Calculated properties

An Al_i center in rutile GeO2 [#136] (charge state +3) was studied in HSE, where its distance from Al to O (the 2 nearest O) equals 1.75 Å, its stretching force constant between Al and O (the 2 nearest O) equals 16.6 eV/Å², its distance from Al to O (the 3rd to 6th nearest O) equals 1.94 Å and its stretching force constant between Al and O (the 3rd to 6th nearest O) equals 2.4 eV/Å².